According to GAM, TaRu$_{5}$Si$_{4}$ [P4/mmm, #123] has a formation enthalpy of -1.10 eV/atom. At the MACE-MPA-0+D3(BJ) (machine-learned potential) level, Ge$_{2}$AsPSe$_{2}$ [P-1, #2] shows a formation enthalpy of -0.09 eV/atom. At the PBEsol level, Ge4O2SBr2 [C2/m] shows a formation enthalpy of -0.79 eV/atom. At the PBEsol level, La6Zn4AlSi [I4/mmm] shows a formation enthalpy of -0.33 eV/atom.